Calculated properties

Calculations on CH3CHCHC adsorbed on N/Ti-terminated TiN(100) with rev-vdW-DF2 yield a shortest bond from adsorbate C to surface N of 1.42 Å, a shortest bond from adsorbate C to surface Ti of 2.11 Å, a longest C-C bond length within the adsorbate of 1.52 Å and a longest C-H bond length within the adsorbate of 1.11 Å.